* ordered In0.2Al0.8P0.8As0.2 (space group R3m): PBEsol+D3(BJ) hole effective mass mh* harmonically averaged over directions 0.326 m_e
* In6GaAs7 (space group P1), Ge substituting for As (site 3 of 4), 1 in 14: MACE-MPA-0 (machine-learned potential) energy of substitution 0.78 eV
* (001)-oriented VZrSe4 surface (space group P2_1), 13.1 Å film: HSEsol (remark: doubtful: it includes the strain energy of another functional's geometry) surface energy per unit area 1.02 J/m^2
* (100)-oriented Co4Ir5 surface (space group I4/mmm), 7.8 Å film: r2SCAN+rVV10 (remark: not the ground state; doubtful: it includes the strain energy of another functional's geometry) surface energy per unit area 3.13 J/m^2
* PtNiCo3Fe3 (space group C2/m): DFT-PBEsol calculated density 10.85 g/cm3, mean nearest-neighbour distance 2.525 Å, cell length a 7.119 Å, b-axis lattice constant 7.171 Å, length of lattice vector c 5.050 Å, β (conventional cell) 134.7 deg
* Ge2SiC (space group Pm), neutral V_Si (next to 2 Ge and 2 Si), 24-atom cell, from the pure elements: optB88-vdW (remark: doubtful: it includes the strain energy of another functional's geometry) defect formation energy 0.90 eV
* AlZn2Cu5, (100) surface slab, about 7 Å thick ({110} on the underlying tetragonal axes), with Sn for the outermost Al: DFT-PBEsol calculated electronic band gap 0.00 eV
* Sn3ZrSe8 (space group P-1): rVV10 density of electronic states g(E) within roughly 0.4 eV on either side of the Fermi level 0.343 states/eV per atom
* TiBi2 (space group Fddd): DFT-PBEsol calculated electronic band gap 0.00 eV
* Lu2Te3 (space group Fddd), neutral Lu vacancy (site 2 of 2), 40-atom cell: DFT-HSE06 calculated largest energy gap near the Fermi level 1.161 eV, calculated E_gap (HOMO-LUMO) 0.000 eV
* (001)-oriented In2Ti4C surface (space group I4_1/amd), 19.1 Å film: r2SCAN+rVV10 work function φ 4.17 eV
* (0001)-oriented Co3Fe2 surface (space group R-3m), 12.1 Å film: DFT (LDA) surface energy per unit area 3.24 J/m^2
* Ti3Ta2C5 (space group Immm): DFT-HSE06 calculated electronic band gap 0.00 eV
* (11-20)-oriented NiPt2PdGe2 surface (space group P3m1), 6.0 Å film: DFT-r2SCAN density of electronic states g(E) within roughly 0.2 eV on either side of the Fermi level 0.639 states/eV per atom
* (100)-oriented Cr4Mo surface (space group I4/m), 12.9 Å film: MS0 work function φ 4.29 eV
* ordered In0.5Ga0.5S0.5Te0.5 (space group R3m), atomically thin sheet, 2 layers: r2SCAN+D3(BJ)-ATM+SOC average electron effective mass 0.19 m_e
* GaMo2C MAX phase (space group P6_3/mmc), Br_C, 1 in 8: DFT-PBEsol energy of substitution 4.38 eV
* (010)-oriented CuHf2Ge2 surface (space group C2/m), 3.8 Å film: DFT-r2SCAN work function φ 4.44 eV
* InVNbC (space group P-3m1): OFR2 (remark: doubtful: it includes the strain energy of another functional's geometry) formation enthalpy -0.48 eV atom⁻¹
* ordered Ba0.5Ca0.5MgPH (space group Imma): AM05 hole effective mass mh* harmonically averaged over directions 0.963 m_e
* (010)-oriented ZrTl2Se3 surface (space group P2_1/m), 6.0 Å film: r2SCAN+rVV10 conduction band minimum below the vacuum level 3.81 eV
* BiLi2CsBr6 (space group R-3), Ti_Bi, 1 in 4: BEEF-vdW calculated largest energy gap near the Fermi level 1.872 eV, calculated E_gap (HOMO-LUMO) 0.000 eV
* (100)-oriented ordered InP0.2As0.8 surface (space group Imm2), 8.5 Å film: mBEEF (remark: doubtful: it includes the strain energy of another functional's geometry) surface energy per unit area 0.53 J/m^2
* Ca2Ru2O7 (space group I41/amd), Ta substituting for Ru, 1 in 8: DFT-HSE06 (remark: doubtful: the cells may differ in a second way, such as a distortion that only some of them made, so their differences needn't come from the stated change) density of electronic states g(E) within roughly 0.4 eV on either side of the Fermi level 0.316 states/eV per atom
* (010)-oriented Ba4TeI4 surface (space group C2/m), 4.9 Å film: BEEF-vdW work function φ 2.58 eV
* ZnGaInO4 (space group R3m), Co_In, 1 in 4: DFT-HSE06 calculated largest energy gap near the Fermi level 3.278 eV, calculated E_gap (HOMO-LUMO) 3.278 eV; vs lab value: undoped ZnGaInO4 (R-3m): band gap 3.5 eV (single crystal)
* La3NOS2 (space group C2/m), Br substituting for S (6-fold site), 1 in 8: r2SCAN+SOC (remark: doubtful: it includes the strain energy of another functional's geometry) energy of substitution 1.05 eV
* SnInAg (space group P2/m): MACE-MPA-0 (machine-learned potential) cell volume per atom 24.1 Å3/atom
* PbMgCs2 (space group Cmcm), neutral V_Cs, 32-atom cell: DFT-PBEsol total spin moment per cell 0.996 Bohr magnetons, maximum local spin moment 0.050 Bohr magnetons
* (100)-oriented AlGa2Hf2 surface (space group Fdd2), 4.7 Å film: DFT-HSE06 work function φ 4.11 eV
* Ca3Al2O6 (space group I4/mmm), (101) surface, 3.6 Å film: DFT-HSE06 calculated Eg^dir 4.573 eV
* Sr3Pd (space group Cmcm), Hf substituting for Sr (14-fold site), 1 in 18: DFT-r2SCAN energy of substitution 1.91 eV